Computed values

* K2AgAuH6 (space group I4/mmm): PET-MAD-S 1.6 (machine-learned potential) volume per atom 13.9 Å^3/atom
* hexagonal Rb2CdZnSb2 (space group #187): PET-MAD-S 1.6+D3(BJ) (machine-learned potential) volume per atom 34.3 Å^3/atom
* β-cobalt pyroarsenate (space group #12): PBEsol+U+SOC magnetic moment 0.54 μ_B/atom
* rhombohedral ScNaTe2 (space group #160): DFT (r2SCAN) heat of formation -1.35 eV atom⁻¹
* Mn2NiAl3 (space group P4/mmm): DFT (r2SCAN) (remark: doubtful) bulk elastic modulus 122 GPa
* tetragonal ordered Sn0.25Ge0.75 (space group #115), +1% (001) biaxial strain, out-of-plane dimension fixed: DFT (PBEsol) density of electronic states g(E) within roughly 0.2 eV on either side of the Fermi level 0.068 states/eV per atom, energy difference ΔE with respect to the unstrained lattice 1.931 meV per atom, mean in-plane normal stress in the tension-positive convention 1.276 GPa
* tetragonal TiRh2Ni (space group #123): hybrid DFT (HSE06) volume per atom 13.0 Å^3/atom
* Sr6AlFeO2 (space group Fm-3m), -0.5% uniaxial strain along [111]: BEEF-vdW (remark: doubtful) volume per atom 27.9 Å^3/atom
* tetragonal Pb3Ga2O6 (space group #139): DFT (PBEsol) volume per atom 14.0 Å^3/atom
* rhombohedral ordered Rb0.8Cs0.2H (space group #166): r²SCAN50 calculated Eg^dir 6.102 eV
* rhombohedral Cd3Mg4S6Se (space group #160): r²SCAN+SOC (remark: doubtful: it includes the strain energy of another functional's geometry) heat of formation -1.27 eV atom⁻¹
* VTi2Se6 (space group R-3), on the lattice of SnTi2Se6: r²SCAN+D3(BJ) mean NN distance 2.567 Å, mean distance between the vanadium site and the 6 closest atoms 2.565 Å
* rhombohedral Ga4AlBN6 (space group #146), under 8 GPa: r²SCAN+D4 calculated energy band gap 3.50 eV
* Cd2SnGeAs4 (space group I-42m): DFT (r2SCAN) density of electronic states g(E) within roughly 0.4 eV on either side of the Fermi level 0.121 states/eV per atom
* rhombohedral Sr3Ta2O8 (space group #166): EV93 one-third of the trace of the high-frequency dielectric tensor 3.381, polarization-averaged long-wavelength refractive index 1.839, extraordinary minus ordinary refractive index 0.042
* trigonal calcium nitride (space group #164), under biaxial strain of -1.2% in the (10-10) plane: DFT (r2SCAN) lowest zone-centre optic mode frequency (negative when imaginary) 122.1 cm^-1
* triclinic ordered Al0.75Ga0.25O (space group #1): SCAN+rVV10 volume per atom 14.7 Å^3/atom
* monoclinic Nb8Ni3Ru (space group #12): DFT (PBEsol) density of electronic states g(E) within roughly 0.4 eV on either side of the Fermi level 0.981 states/eV per atom, Voigt–Reuss–Hill shear modulus 54.15 GPa, VRH Young's modulus 149.2 GPa, VRH Poisson's ratio 0.377, longitudinal wave velocity of the polycrystalline aggregate 5.478 km s⁻¹, polycrystalline transverse sound velocity 2.431 km s⁻¹
* tetragonal Fr2MnI2Cl4 (space group #139), under biaxial strain of -1% in the (001) plane: hybrid DFT (HSE06) largest on-site spin moment 3.484 μ_B, energy difference ΔE with respect to the unstrained lattice 1.321 meV per atom, mean in-plane normal stress in the tension-positive convention 0.299 GPa
* rock-salt SnTe (space group Fm-3m), +3% uniaxial strain along [110]: hybrid DFT (HSE06) energy difference ΔE with respect to the unstrained lattice 9.039 meV per atom, applied uniaxial stress (σ > 0 for tension) 1.586 GPa
* rhombohedral CsTlO2 (space group #166), under biaxial strain of -0.75% in the (0001) plane: SevenNet-0 (machine-learned potential) volume per atom 18.9 Å^3/atom
* monoclinic BaMnSO (space group #11): AK13 largest on-site spin moment 4.329 μ_B
* rhombohedral ordered CaS0.5Te0.5 (space group #166): DFT (r2SCAN) bulk elastic modulus 49 GPa
* tetragonal ScSbSe (space group #129), uniaxial ε_[001] = +4.5%, ε⊥ = 0: DFT (r2SCAN) mean NN distance 2.812 Å, smallest first-neighbour distance of antimony 2.988 Å, maximum distance from Sb to its first-shell neighbors 3.179 Å